DFT results

crystal & case & method & remark & ¹¹⁵In C_Q magnitude (mean of 14 In sites) [MHz] & magnitude of the ¹¹⁵In NQCC C_Q, lowest of 14 In-occupied sites [MHz] & maximum magnitude of the ¹¹⁵In quadrupolar coupling constant C_Q over 14 In sites [MHz] & 1σ dispersion in the magnitude of C_Q (e²qQ/h) for ¹¹⁵In over 14 indium sites [MHz] & mean abs(C_Q) of ¹¹⁵In bonded to 4 O (7 sites) [MHz] & mean abs(C_Q) of ¹¹⁵In bonded to 5 O (6 sites) [MHz] \\
\hline
InGaZnO4 (amorphous, low density, 5.53 g/cm³) & metal atom (of those within 4 Å) whose 1s level changes most at an O vacancy (charge +2) & LAK on r2SCAN geometries & such values missed their lab check, which had only other elements; a learned potential made the glass; some sites include a lasting rearrangement of the glass & 296 & 158 & 446 & 80 & 307 & 285 \\